{"formula": "substitutional H_O in the a-HfO2-based stack between TiN(001) electrodes, O excess 5.2 nm⁻²", "case": "at interface 1, 2.6 Å away from the last atomic plane of the electrode, bonded to 1×Hf and 1×Ti, 8.6×10¹³ cm⁻²", "xc": "LAK", "remark": "one site in one model; the defect moves or rebonds away from this site", "Bader charge transfer from defect to electrode, in electrons gained by the electrode": 1.17, "charge state of the H atom by Bader charge partitioning [e]": 0.60}